Simulation summary

r²SCAN shifted to the HSE06 gap run on MgZn2WN4 (magnesium zinc tungsten nitride) (#121) finished: onset of direct absorption at 1 per μm = 3.68 eV, calculated onset above band gap = 0.08 eV, onset of direct absorption at 10 per μm = 4.42 eV, direct absorption at 589 nm = 0.00 per μm, efficiency of an ideal solar cell 0.5 μm thick by direct absorption = 0.6 %